Calculated properties

| Crystal | Symmetry | Method | Remark | Energy of mixing from ZrICl and ZrIBr in the Cm structure [meV/atom] |
|---|---|---|---|---|
| Zr₂I₂BrCl | P1 | DFT (LDA) | doubtful: it includes the strain energy of another functional's geometry | 1.699 |